Simulation summary

1. Na2Cu5Si4O14 (P-1): Meep, on r²SCAN+U with the gap of HSE06 extinction ratio of the wire-grid polariser at a wavelength of 248 nm 4.5 dB, TM transmittance of the wire-grid polarizer at 248 nm 77 %
2. Ba3LaO4 (C2/m): Meep, on r²SCAN extinction ratio of the wire-grid polariser at a wavelength of 248 nm 7.1 dB, TM transmittance of the wire-grid polarizer at 248 nm 75 %
3. BiCu3O6 (Cmmm): Meep, on r²SCAN extinction ratio of the wire-grid polariser at a wavelength of 248 nm 12.9 dB, TM transmittance of the wire-grid polarizer at 248 nm 47 %
4. scheelite-type yttrium chromate(V): Meep, on r²SCAN+U with the gap of HSE06 extinction ratio of the wire-grid polariser at a wavelength of 248 nm 13.0 dB, TM transmittance of the wire-grid polarizer at 248 nm 63 %